Simulation summary

- cubic Cd3Si6P8 [P4_332]: r2SCAN+rVV10 computed Eg^dir 1.87 eV
- hexagonal CsK2OI [P6_3/mmc]: r2SCAN+rVV10 magnetic moment per atom 0.00 μB per atom